Formula, Symmetry, Functional, Surface energy [J/m^2]
anti-Ruddlesden–Popper Ca4As2O(001) surface, "I4/mmm, #139", r2SCAN+rVV10, 0.7